Formula, Method, Remark, Result
Al0.25Ga0.75As0.25Sb0.75–AlSb heterointerface grown on AlSb(001), HSE06+SOC, -, electron barrier from the first layer into the second 0.624 eV; hole barrier from the first layer into the second 0.339 eV; calculated first layer's gap 0.580 eV; calculated second layer's gap 1.543 eV
SrSnO3–SrTiO3 heterointerface grown on KTaO3(001), a dielectric-dependent hybrid+SOC, this method failed a lab check: barrier for electrons, electron barrier from the first layer into the second -0.103 eV
GaAs1−xPx (x = 0.9375)–In0.1875Al0.125Ga0.6875P heterointerface grown on GaAs0.125P0.875(110), HSE06+SOC, -, electron barrier from the first layer into the second -0.165 eV; hole barrier from the first layer into the second 0.018 eV; calculated first layer's gap 2.176 eV; calculated second layer's gap 2.028 eV
In0.8125Ga0.1875As0.8125P0.1875–InP heterointerface grown on InP(001), HSE06+SOC, -, electron barrier from the first layer into the second 0.342 eV; hole barrier from the first layer into the second 0.431 eV; calculated first layer's gap 0.612 eV; calculated second layer's gap 1.384 eV
Ge–AlAs1−xPx (x = 0.4375) heterointerface grown on Ge(110), HSE06+SOC, this method failed a lab check: barrier for electrons, electron barrier from the first layer into the second -0.124 eV
InxAl1−xP (x = 0.125)–InxAl1−xP (x = 0.6875) heterointerface grown on GaAs(001), HSE06+SOC, -, electron barrier from the first layer into the second 0.446 eV; hole barrier from the first layer into the second -0.258 eV; calculated first layer's gap 1.949 eV; calculated second layer's gap 2.137 eV
AlP1−xSbx (x = 0.25)–InxGa1−xP (x = 0.4375) heterointerface grown on GaAs(001), HSE06+SOC, -, electron barrier from the first layer into the second 0.323 eV; hole barrier from the first layer into the second 0.128 eV; calculated first layer's gap 1.504 eV; calculated second layer's gap 1.955 eV
Al0.9375Ga0.0625As0.6875P0.3125–AlP heterointerface grown on GaAs0.4375P0.5625(001), HSE06+SOC, -, electron barrier from the first layer into the second -0.224 eV; hole barrier from the first layer into the second 0.454 eV; calculated first layer's gap 1.892 eV; calculated second layer's gap 2.122 eV
β-Al0.25In0.25Ga1.5O3–β-Ga2O3 heterointerface grown on β-Al0.25In0.25Ga1.5O3(010), a dielectric-dependent hybrid+SOC, -, electron barrier from the first layer into the second -0.024 eV; calculated first layer's gap 4.944 eV; calculated second layer's gap 4.925 eV
Si0.21875Ge0.78125/Si on Si0.75Ge0.25(001), HSE06+SOC, -, electron barrier from the first layer into the second -0.443 eV; hole barrier from the first layer into the second 0.694 eV; calculated first layer's gap 0.710 eV; calculated second layer's gap 0.961 eV
CdTe–HgxMg1−xTe (x = 0.5625) heterointerface grown on CdTe(110), HSE06+SOC, -, electron barrier from the first layer into the second -0.295 eV; hole barrier from the first layer into the second -0.010 eV; calculated first layer's gap 1.266 eV; calculated second layer's gap 0.961 eV
In0.375Ga0.625As0.25P0.75–AlAs heterointerface grown on GaAs(001), HSE06+SOC, -, electron barrier from the first layer into the second 0.022 eV; hole barrier from the first layer into the second 0.252 eV; calculated first layer's gap 1.698 eV; calculated second layer's gap 1.971 eV
La0.5Bi0.5Ga0.75In0.25O3–AgTaO3 heterointerface grown on LSAT(001), a dielectric-dependent hybrid+SOC, this method failed a lab check: barrier for electrons, electron barrier from the first layer into the second -0.816 eV
Ge–Si1−xGex (x = 0.8125) heterointerface grown on Si0.25Ge0.75(001), HSE06+SOC, -, electron barrier from the first layer into the second 0.035 eV; hole barrier from the first layer into the second 0.194 eV; calculated first layer's gap 0.704 eV; calculated second layer's gap 0.932 eV
BaxSr1−xZrO3 (x = 0.5)–PbHfxSn1−xO3 (x = 0.25) heterointerface grown on BaSnO3(001), a dielectric-dependent hybrid+SOC, this method failed a lab check: barrier for electrons, electron barrier from the first layer into the second -1.258 eV
SrHfO3–KNbO3 heterointerface grown on NdScO3(001), a dielectric-dependent hybrid+SOC, this method failed a lab check: barrier for electrons, electron barrier from the first layer into the second -2.961 eV